Calculated properties

* SiC$_{9}$ glass (density 3.299 g/cm³): r2SCAN+rVV10 (remark: a learned potential made the glass; the glass is under strong stress; this method failed its lab check; its conductivities tend to be low) AF thermal conductivity at 100 K 0.397 W/m-K, AF thermal conductivity at 150 K 0.751 W/m-K, AF thermal conductivity at 200 K 1.11 W/m-K, AF thermal conductivity at 250 K 1.45 W/m-K, AF thermal conductivity at 400 K 2.17 W/m-K, AF thermal conductivity at 500 K 2.45 W/m-K
* amorphous Zr87Ti13 oxide: r2SCAN+rVV10 (remark: a learned potential made the glass; this method failed its lab check; its conductivities tend to be low) AF thermal conductivity at 600 K 1.28 W/m-K
* amorphous La61Al39 oxide: r2SCAN+rVV10 (remark: a learned potential made the glass; this method failed its lab check; its conductivities tend to be low) AF thermal conductivity at 600 K 0.854 W/m-K
* Si$_{0.221}$B$_{0.324}$N$_{0.456}$:H glass (32 at.% H, density 1.967 g/cm³): r2SCAN+rVV10 (remark: a learned potential made the glass; this method failed its lab check; its conductivities tend to be low) AF thermal conductivity at 100 K 0.320 W/m-K, AF thermal conductivity at 150 K 0.470 W/m-K, AF thermal conductivity at 200 K 0.588 W/m-K, AF thermal conductivity at 250 K 0.682 W/m-K, AF thermal conductivity at 400 K 0.871 W/m-K, AF thermal conductivity at 500 K 0.947 W/m-K
* amorphous Si66Zr19La15 oxynitride with 16% N: r2SCAN+rVV10 (remark: a learned potential made the glass; this method failed its lab check; its conductivities tend to be low) AF thermal conductivity at 100 K 0.372 W/m-K, AF thermal conductivity at 150 K 0.514 W/m-K, AF thermal conductivity at 200 K 0.614 W/m-K, AF thermal conductivity at 250 K 0.688 W/m-K, AF thermal conductivity at 400 K 0.820 W/m-K, AF thermal conductivity at 500 K 0.868 W/m-K
* carbon glass (density 2.3 g/cm³): r2SCAN+rVV10 (remark: a learned potential made the glass; this method failed its lab check; its conductivities tend to be low) AF thermal conductivity at 600 K 3.04 W/m-K
* Al-Y-Hf-Zr-O glass (cation ratio Al:Y:Hf:Zr = 49:24:18:9): r2SCAN+rVV10 (remark: a learned potential made the glass; this method failed its lab check; its conductivities tend to be low) AF thermal conductivity at 600 K 1.10 W/m-K
* ITZO glass (Sn:Zn:In = 76:14:10): r2SCAN+rVV10 (remark: a learned potential made the glass; this method failed its lab check; its conductivities tend to be low) AF thermal conductivity at 100 K 0.451 W/m-K, AF thermal conductivity at 150 K 0.604 W/m-K, AF thermal conductivity at 200 K 0.711 W/m-K, AF thermal conductivity at 250 K 0.786 W/m-K, AF thermal conductivity at 400 K 0.903 W/m-K, AF thermal conductivity at 500 K 0.938 W/m-K
* amorphous Si58Al42 oxynitride with 18% N: r2SCAN+rVV10 (remark: a learned potential made the glass; this method failed its lab check; its conductivities tend to be low) AF thermal conductivity at 100 K 0.469 W/m-K, AF thermal conductivity at 150 K 0.708 W/m-K, AF thermal conductivity at 200 K 0.883 W/m-K, AF thermal conductivity at 250 K 1.01 W/m-K, AF thermal conductivity at 400 K 1.24 W/m-K, AF thermal conductivity at 500 K 1.31 W/m-K
* Si$_{15.2}$Al$_{11.8}$Hf$_{11}$O$_{45.9}$N$_{16.1}$ glass: r2SCAN+rVV10 (remark: a learned potential made the glass; this method failed its lab check; its conductivities tend to be low) AF thermal conductivity at 100 K 0.339 W/m-K, AF thermal conductivity at 150 K 0.496 W/m-K, AF thermal conductivity at 200 K 0.617 W/m-K, AF thermal conductivity at 250 K 0.708 W/m-K, AF thermal conductivity at 400 K 0.869 W/m-K, AF thermal conductivity at 500 K 0.925 W/m-K
* amorphous Zn75Hf25 oxide: r2SCAN+rVV10 (remark: a learned potential made the glass; this method failed its lab check; its conductivities tend to be low) AF thermal conductivity at 600 K 0.883 W/m-K
* amorphous Ge38Se40Te22: r2SCAN+rVV10 (remark: a learned potential made the glass; this method failed its lab check; its conductivities tend to be low) AF thermal conductivity at 100 K 0.135 W/m-K, AF thermal conductivity at 150 K 0.143 W/m-K, AF thermal conductivity at 200 K 0.146 W/m-K, AF thermal conductivity at 250 K 0.148 W/m-K, AF thermal conductivity at 400 K 0.150 W/m-K, AF thermal conductivity at 500 K 0.150 W/m-K